{"formula": "hexagonal 2H-MoTe2 (P63/mmc) with Mo sites 2% occupied by Nb (2.6×10²⁰ dopants/cm³)", "case": "bulk layered material, ordered neutral dopants, lattice constants fixed at pristine r2SCAN+rVV10 values, SOC neglected", "xc": "TASK on r2SCAN+rVV10 geometries", "remark": "the same calculation in HSE06 missed its lab check", "calculated bandgap shift upon doping, measured between the host-like band edges [eV]": -0.021}
{"formula": "GaAlAs2 (space group P-4m2) in which Si replaces 6.25% of the Ga atoms (6.8×10²⁰ cm⁻³)", "case": "ordered alloy, periodic dopants in charge state q = 0, undoped lattice parameters from r2SCAN, w/o SOC", "xc": "TASK on r2SCAN geometries", "remark": "the same calculation in HSE06 missed its lab check", "calculated bandgap shift upon doping, measured between the host-like band edges [eV]": -0.070}